{"formula": "monoclinic HfO2", "sg": "P21/c", "case": "Nb on Hf's site next to interstitial O, charge -2, spin 1/2, about C1 symmetry, nucleus: Hf with 8 O at 2.07 to 2.53 Å, 3.37 Å from the atom with the most spin", "xc": "DFT-HSE06", "net spin on the atom (in its Voronoi cell) [electrons]": 0.003, "net s spin on the atom (in its PAW sphere) [electrons]": 0.001, "net d spin on the atom (in its PAW sphere) [electrons]": 0.002}